Calculations on C5H16N2O10P2 in P-1 with HSE06+D3(BJ) yield a computed smallest direct gap of 5.760 eV.
With HSE, we obtain for Ag3CuSe2 in R32 (-1.5% biaxial strain in the (11-20) plane, other dimensions held) a computed smallest direct gap of 0.790 eV, an energy relative to the unstrained cell of 4.460 meV/atom and a mean in-plane stress, positive in tension of -2.296 GPa.
Calculations on Cs4Mg2Cd2Sb3As in Fmm2 (at 1.5 GPa) with HSE yield a computed smallest direct gap of 0.946 eV.
Calculations on kesterite Ag2ZnSiS4 with r2SCANh yield a computed smallest direct gap of 2.924 eV. Experimentally, Ag2ZnSiS4 (monoclinic, Pc) has a band gap of 3.28 eV (direct).
Calculations on Ca4As2ClI in R-3m with PBE0 yield a computed smallest direct gap of 3.046 eV.
With r²SCAN, we obtain for Al2TaNbO8 in Pnc2 (at 12 GPa) a computed smallest direct gap of 3.639 eV.
With HSE06+D3(BJ), we obtain for TaF3Br in C2/m a computed smallest direct gap of 3.018 eV, a shear modulus (Hill average) of 9.14 GPa, a Young's modulus (Hill average) of 23.60 GPa and a Poisson's ratio (Hill average) of 0.290.
Calculations on Li2BaSiO4 in I-42m (+2% biaxial strain in the (100) plane) with GW (G₀W₀@HSE06) yield a computed smallest direct gap of 7.414 eV and a median energy of the optical transitions of 13.78 eV.
With HSE06+D3(BJ), we obtain for C2H4Sb4 in Cc a computed smallest direct gap of 1.717 eV.
With HSE, we obtain for 87R-SiC (+2.4% biaxial strain in the (11-20) plane, other dimensions held) a computed smallest direct gap of 3.989 eV, an energy relative to the unstrained cell of 21.59 meV/atom and a mean in-plane stress, positive in tension of 13.38 GPa. As measured, unstrained SiC (cubic, F-43m) has a smallest direct gap of 6.0 eV (300 K).
With r2SCANh, we obtain for CdS in R3m (at 4.5 GPa) a computed smallest direct gap of 2.346 eV. As measured, CdS (P63mc) at ambient pressure has a band gap of 2.4 eV (bulk).
Calculations on C4H6N4O4 in R-3 (at 6 GPa) with LDA yield a computed smallest direct gap of 2.581 eV.